* the gas-phase abstraction GeH4 + NH2 → GeH3 + NH3: PBE0-D3(BJ)//ωB97X-D3(BJ) enthalpy change from reactants to products at 298 K -90.2 kJ mol⁻¹
* magnesium zinc selenide (MgZnSe2) (P-4m2, No. 115), nickel on the zinc site, chemically ordered alloy, elemental reservoirs (Δμ_i = 0 for all species): HSE06 (remark: a hybrid suits this metal reservoir poorly; not checked against measurements) midgap formation energy 0.82 eV, lowest-formation-energy charge state at midgap 0.00 e, charge-state 0 formation energy (E_F at the VB maximum) 0.82 eV, charge-state -1 formation energy (E_F at the VB maximum) 3.06 eV